Calculated properties

CH4 on an a-Ta2O5 surface with an OH density of 4.7 nm⁻², undissociated, 0.79 molecules/nm² by r²SCAN+rVV10 (remark: one small patch, and a learned potential made the glass; the surface is metastable, as it has a lower form) → shortest nonbonded distance from adsorbate H to surface Ta 3.13 Å, largest change in C-H bond length on adsorption 0.004 Å